First-principles data

WC gives Na12Au2CuAgO8 (Amm2) (remark: doubtful: it includes the strain energy of another functional's geometry) an alloy formation enthalpy from the Cmmm parent compounds Na6AuCuO4 and Na6AuAgO4 of 1.100 meV per atom.